Calculated properties

optB88-vdW//rev-vdW-DF2 run on the reaction Rh(C2H4)2(Cp)* → Rh(cyclo[CCHCHCHCH])(C2H4)2* + H* on Rh(211) precovered with 7.9 O per nm², 1.78 nm² cell (remark: the same calculation in rev-vdW-DF2 missed its lab check on clean surfaces' barriers; the layer rearranges into a higher form than its reference, and a lower one may exist; an adsorbate's ring lies on the surface, and has nearly left its metal; an adsorbed state may be short-lived; the barrier may be too high, as the path starts above the reactants' lowest state) finished: Ea from the adsorbed reactant = 1.13 eV
optB88-vdW//rev-vdW-DF2 run on reaction Ru(acac)2(CO)2* → Ru(acac)(CO)2* + acac* on Ru(10-15), acac: acetylacetonate (remark: the same calculation in rev-vdW-DF2 missed its lab check; the barrier may be far too high, as the path may not begin at the reactant's lowest pose; DFT didn't follow the whole path) finished: Ea from the adsorbed reactant = 0.22 eV
optB88-vdW//rev-vdW-DF2 run on reaction Ir(hfac)(CO)2* → Ir(CO)2* + hfac* on Ir(111) precovered with 5.6 CO per nm², 1.61 nm² cell, hfac: hexafluoroacetylacetonate (remark: the same calculation in rev-vdW-DF2 missed its lab check on clean surfaces' barriers; DFT didn't follow the whole path) finished: Ea from the adsorbed reactant = 0.67 eV, ETS relative to the gas-phase reactant = -0.93 eV
optB88-vdW//rev-vdW-DF2 run on reaction MoCp(CO)2(NO)* → Mo(CO)2(NO)* + (Cp)* on Mo(110) precovered with 11.4 O per nm², 1.75 nm² surface supercell (remark: the same calculation in rev-vdW-DF2 missed its lab check on clean surfaces' barriers; the layer rearranges into a higher form than its reference, and a lower one may exist; the layer has a lower arrangement that the search missed) finished: Ea from the adsorbed reactant = 3.24 eV